Calculated properties

Q: What does MACE-MPA-0+D3(BJ) (machine-learned potential) give for I substituting for Te in HgZnSTe in P63mc (1 in 8)?
A: The substitution energy is -0.25 eV.

Task: estimate the r²SCAN+SOC result for Ta3TiV6Cu2 in R3m (remark: doubtful: it includes the strain energy of another functional's geometry).
Answer: energy of mixing from Ti2V3Cu and Ta2V3Cu in the R-3m structure 3.170 meV/atom

Q: What does r2SCAN meta-GGA give for Cu2Pd5 in C2/m, no. 12?
A: The density of states within about 0.4 eV of the Fermi level is 1.135 states/eV per atom.

Task: estimate the SOGGA11 result for Na substituting for W in W in Im-3m (1 in 32) (remark: doubtful: it includes the strain energy of another functional's geometry).
Answer: substitution energy 4.12 eV

Q: What does PET-OMat-S+D3(BJ) (machine-learned potential) give for a Nb dopant on a Ge site in alpha-cristobalite GeO2 in P4_12_12, no. 92 (1 in 8)?
A: The substitution energy is -1.31 eV.

Q: What does TM give for N3WY (0 0 1) in C2/c, no. 15 (11.6 Å film)?
A: The calculated smallest direct gap is 1.769 eV.

Task: estimate the r²SCAN+SOC result for CuZn6Zr2 in P-3m1, no. 164.
Answer: volume 15.6 Å³ per atom

Task: estimate the HSE06 hybrid DFT result for BiLaO3 in R3c, no. 161.
Answer: calculated band gap 4.46 eV

Q: What does DFT (PBEsol) give for CrF6Mg in P312, no. 149?
A: The density of states within about 0.4 eV of the Fermi level is 0.496 states/eV per atom, the spin polarisation near the Fermi level is 100 % and the largest spin moment on one atom is 1.712 μB.

Task: estimate the r²SCAN+rVV10 result for AuNiTaTi in P4mm, no. 99.
Answer: volume 15.3 Å³ per atom

Task: estimate the HSE06 hybrid DFT result for As2Li4Sr (11-20) in R-3m, no. 166 (4.4 Å film).
Answer: calculated smallest direct gap 1.202 eV

Task: estimate the r2SCAN meta-GGA result for a neutral interstitial B atom in AlCuZr in P-6m2, no. 187 (36-atom cell, from the pure elements).
Answer: formation energy 0.20 eV

Q: What does HISS give for Ni2W in P6/mmm, no. 191?
A: The density of states within about 0.2 eV of the Fermi level is 0.503 states/eV per atom and the mean Fermi velocity is 6.449 10⁵ m/s.

Q: What does r²SCAN+rVV10 give for Al2CaRh2 (1 0 0) in P4/mbm, no. 127 (3.7 Å film)?
A: The density of states within about 0.2 eV of the Fermi level is 0.625 states/eV per atom.

Q: What does HISS give for the (010) surface of YNbN2O in Pmc21 (6.2 Å film) (remark: doubtful: it includes the strain energy of another functional's geometry)?
A: The surface energy is 0.79 J/m².

Task: estimate the HSE06 hybrid DFT result for Mg2Al3B10 in P6/mmm.
Answer: formation energy -0.15 eV per atom